{"compound": "Ti3BO", "space_group": "Pnma", "system": "species: Ag O2", "method": "r²SCAN", "energy given off on taking up solid Ag [eV per Ag atom]": 0, "mass of Ag taken up in step 1 relative to initial sample mass [%]": 0.0, "−ΔE_rxn for O2 uptake [eV per molecule]": 10.49, "first-step O2 uptake by mass [%]": 14.1}